Computed values

BiRbF₄ [P2₁/m, #11] by rev-vdW-DF2 -> net spin moment 0.00 μB/atom
Rh₆YSi₃B [P6̄m2, #187] by anisotropic Eliashberg theory in PBEsol -> anisotropic Eliashberg T_c 0.0 K
calcite LuBO3 [R-3c] by DFT (r2SCAN) -> calculated E_g^dir 6.11 eV
In₃Lu₃SiF₂₂ [Fm3̄m, #225], compare: mixture by PBEsol against the same mixture relaxed again -> energy above the competing phase assemblage at the GGA-PBEsol level 20 meV/atom
NiCaF₆ [R3̄, #148] by r2SCAN+U -> net spin moment 0.00 μB/atom
Cu4TiTe4 [I-42m] by DD-r2SCANH with spin-orbit coupling -> bandgap difference (lowest direct − fundamental, DD-r2SCANH) 0.24 eV
tetragonal lithium metaborate by r2SCAN, averaged at 300 K -> avg. m_h* 1.86 m_e
Sn₂Mg₂Li [I4/mmm, #139] by DFT-PBE -> net spin moment 0.00 μB/atom
MgSnN2 [Pna21] by r2SCAN+rVV10 -> net spin moment 0.00 μB/atom
TlCsO₂ [R3̄m, #166] by B3LYP -> calculated energy gap 2.27 eV
Ba2ZrSeS3 [Immm] by derived from perturbation theory for the dielectric response (r2SCAN) -> refractive index for light polarised along the slowest principal axis 2.66, largest principal component of the Born dynamical charge on zirconium 8.23 e
Tl₂MgC₂O₆ [R3̄m, #166] by hybrid DFT (HSE06) -> calculated energy gap 4.68 eV
ZrLu₂Sb₂ [P4/nmm, #129] by r2SCAN+rVV10 -> plasma frequency maximized over polarization directions 3.78 eV, plasma frequency anisotropy ω_p,mid/ω_p,min 2.4
Pd₇Ca₄Ge₆ [Im3̄m, #229] by DFT (r2SCAN) -> net spin moment 0.00 μB/atom
La₂H₅ [P4/mmm, #123] by r2SCAN+rVV10 -> spin polarization of the current (negative for minority spin) 0.0 %, v_F (rms) 4.06 10⁵ m/s, ħω_p (minimum over directions) 1.54 eV, ρλ 33.0 10⁻¹⁶ Ω m², ρλ along the best axis 25.6 10⁻¹⁶ Ω m², resistivity times electron mean free path along the axis where the product is largest 79.9 10⁻¹⁶ Ω m²
hexagonal osmium diboride by DFT (r2SCAN) -> mass density 12.98 g/cc, cohesive energy 7.05 eV atom⁻¹, Fermi-level density of states 0.312 per eV per atom [lab value: OsB2 (Pmmn): density 12.828 g/cm³ (X-ray)]
lithium hexafluoroarsenate(V) [R3̄, #148] by hybrid DFT (HSE06) -> calculated energy gap 8.38 eV
Si2OI2 [C2/m] by r2SCAN+D4 -> formation energy from the elements -0.96 eV atom⁻¹
BiCsSe₂ [R3̄m, #166] by r2SCAN+rVV10 -> formation energy from the elements -0.92 eV atom⁻¹
CaLu2Po4 [Imma] by hybrid DFT (HSE06) -> calculated energy gap 1.01 eV
rhodium sesquioxide(II) by GW (G0W0 from r2SCAN) -> calculated energy gap 1.48 eV [lab value: Rh2O3 (I, R-3c): band gap 1.4 eV]
NbHfS₆ [Pm, #6] by r2SCAN+D4 -> formation energy from the elements -1.16 eV atom⁻¹
PdCaTe [F4̄3m, #216] by r2SCAN+rVV10 -> ε_s 13.9
titanium nitride fluoride [Imma, #74] by hybrid DFT (HSE06) -> formation energy from the elements -2.25 eV atom⁻¹